Calculated properties

We ran B2GP-PLYP-D3(BJ)//ωB97X-D3(BJ) on the reaction BCl₂I(g) + e⁻ → BCl₂(g) + I⁻(g) (remark: not checked against measurements) and found that its thermochemical threshold energy at 0 K is 0.47 eV.
When the (0 2 1) surface plane of orthorhombic ScSi (scandium monosilicide) in Cmcm (outer planes as cut: Si/Sc/Sc/Si at depths of 0.0/1.1/1.3/2.4 Å, axes: 4.0 × 9.9 × 3.7 Å) is calculated with r²SCAN+rVV10//rev-vdW-DF2 (remark: not checked against measurements), the work function is 4.49 eV.
When interstitial oxygen in amorphous InGaZnO₄ (peroxide configuration when the defect charge is 0, one O coordinated by Zn (1.94 Å) and In (2.19 Å), the other by three In (2.16, 2.20, 2.30 Å)) is calculated with DD-PBE0 (remark: a learned potential made the glass; not checked against measurements, and a related check on crystals missed; one site in one model), the transition level below conduction band (0/-2) is 1.13 eV and the transition level above valence band (0/-2) is 2.40 eV.
When the gas-phase DEA process e⁻ + Se(SH) → Se + SH⁻ is calculated with r²SCAN-D4//ωB97X-D3(BJ) (remark: not checked against measurements), the thermochemical threshold energy at 0 K is 0.65 eV.